Computed values

At the HSEsol level, CSi2O6 (C222) shows a calculated min. direct gap of 7.995 eV.
At the CHGNet 0.3.0 (machine-learned potential) level, Cd2LaNaP4Zn2 (Pm, monoclinic) (ε_[010] = +1%, uniaxial) shows a volume per atom of 22 Å^3/atom.